We ran LC-ωPBE on Li6Pb4TaNbN8 [C2] (on the lattice of Li6Ba4TaNbN8) and found that its computed band gap is 6.23 eV.
When MgSnCSe [Amm2, no. 38] is calculated with SCAN (remark: doubtful: the gap is so narrow that the bands may be crossed or inverted), the computed band gap is 0.07 eV.
We ran r2SCAN on Mg2CdGeO4 [Cm, no. 8] and found that its computed band gap is 0.49 eV.
We ran LDA on Zr2Sn2S5Se3 [P3m1, no. 156] (at 2 GPa) and found that its computed band gap is 0.35 eV.